First-principles data

Si, substitutional gallium dopant adjacent to a substitutional aluminum dopant, charge -1, spin 1/2, about C3v symmetry, nucleus: Al with 3 Si at 2.41 Å and 1 Ga at 2.60 Å, part of the defect, 2.6 Å from the atom with the most spin by HSE06 hybrid DFT (remark: the isotropic part lacks core polarization) -> ²⁷Al isotropic hyperfine coupling constant 53.0 MHz, axial part b of the aluminum-27 hyperfine interaction (A∥ = A$_{iso}$ + 2b) 30.8 MHz
2H-MoSe2 (P63/mmc) with P on 1.56% of the Se sites (5.0×10²⁰ cm⁻³), bulk layered crystal, periodic array of neutral dopants, at the undoped r2SCAN+rVV10 lattice, no spin-orbit coupling by LAK on r²SCAN+rVV10 geometries (remark: not checked against measurements) -> energy of the conduction valley at 0.25 of the way from K to H relative to the band edge (undoped host) 0.172 eV, change on doping in the energy of the conduction valley at 0.25 of the way from K to H relative to the band edge -0.015 eV, depth of the valence valley at K below the valence band edge (undoped host) 0.315 eV, change on doping in the depth of the valence valley at K below the valence band edge 0.033 eV
gaseous InI3⁺, doublet, cation of: indium triiodide by ωB97X-D3(BJ) -> min. In-I distance (centre to ligand) 2.526 Å, longest centre–ligand distance r$_{max}$(In–I) 2.651 Å, smallest I–In–I bond angle 76 degrees, maximum I–In–I valence angle 142 degrees
antipolar Pbca phase of HfO$_2$ with Al substituted on 6.25% of the cation sites and 1.56% of the O sites vacant for charge compensation, coherent with the (001) plane of the polar phase at +3% biaxial strain, in its own most stable orientation, one SQS supercell (Hf$_{30}$Al$_2$O$_{63}$) by DFT-LDA (remark: not checked against measurements) -> energy relative to the monoclinic film 102.3 meV per formula unit
amorphous Si2N2O with 1.7 NH2, 3.4 OH and 3.4 NH per nm², C atom (in C2H4O; bonded to 3 H and C) of reacted MeCHO (turned into C2H6NO (with NH2 from the slab, on Si)), surface coverage 0.85 nm⁻² by r²SCAN on r²SCAN+rVV10 geometries (remark: one small patch, and a learned potential made the glass; the surface is metastable, as it has a lower form; other products may be lower) -> Bader effective charge of carbon in the ground state -0.01 e, Bader atomic charge q(C) in the core-hole final state, hole charge counted -1.09 e, increase in the adsorbate's Bader electron population with the core hole (an overestimate of the charge transfer) 0.21
hydroxylated monoclinic ZrO2(-111), with 4.5 bridging OH per nm², reaction O-H* + SiH2(NEt2)2 → O-SiH2(NEt2)* + HNEt2 (first ligand exchange), 1.33 nm² cell by ωB97M-V//r²SCAN+rVV10 (remark: r2SCAN+rVV10 missed its lab check on barriers; a higher saddle may lie on the way; the by-product is still bonded) -> energy barrier of the reverse surface reaction, from adsorbed products 0.06 eV
B2 IrGa, structure optimized with r2SCAN by HSE06 hybrid DFT -> product of bulk resistivity and electron mean free path, ρ₀λ, for constant mean free path 20.9 ×10⁻¹⁶ Ω m²
CsCl-type RuSi in Pm-3m by rev-vdW-DF2 -> heat of formation -0.6 eV atom⁻¹ [observed: RuSi (phase not stated): formation enthalpy -67 kJ/mol (298 K)]